According to HSE, V_Al near the interfaces of SiO2 on polar-terminated Al0.25Ga0.75N (3.9 Å into the Al0.25Ga0.75N from interface 2, the N face, (000-1), of Al0.25Ga0.75N against SiO2, at a site bonded to 4 N, Fermi level at the VBM of Al0.25Ga0.75N, against fcc Al) (remark: one site in one model; not converged with the cell's size; an unsure charge correction; a hybrid's energy for a metal is a doubtful reference; not checked against measurements) has a formation energy (charge -3) of 15.03 eV.